gaseous Ta(OMe)3, name: trimethoxotantalum
functional: G0W0@ωB97X-D3(BJ)//ωB97X-D3(BJ)
remark: not checked against measurements
vertical ionization energy from occupied level 1 (counted from the HOMO, degenerate levels as one): 5.6 eV
vertical ionization energy from occupied level 2 (counted from the HOMO, degenerate levels as one): 10.8 eV
vertical ionization energy from occupied level 3 (counted from the HOMO, degenerate levels as one): 11.4 eV
vertical ionization energy from occupied level 4 (counted from the HOMO, degenerate levels as one): 15.5 eV
vertical ionization energy from occupied level 5 (counted from the HOMO, degenerate levels as one): 15.6 eV
vertical ionization energy from occupied level 6 (counted from the HOMO, degenerate levels as one): 16.0 eV

gaseous AlCl(NH3), name: amminechloroaluminium
functional: G0W0@ωB97X-D3(BJ)//ωB97X-D3(BJ)
vertical ionization energy from occupied level 1 (counted from the HOMO, degenerate levels as one): 7.7 eV